DFT (r2SCAN) predicts that a Cl interstitial defect in pentatitanium trisilicide (P63/mcm, No. 193) (Cl at its preferred site, with 6 Ti in its coordination shell) has a shortest Cl-Ti distance of 2.39 Å and a distance of Cl from the nearest ideal Ti site of 2.26 Å.